Computed values

Crystal	Space group	System	Theory	Ionization potential [eV]
Mn2InCr3Se8 (10-10)	R-3m, #166	terminated by half a plane of Cr2Se4 over Se, from the bulk band edges	r²SCAN	5.57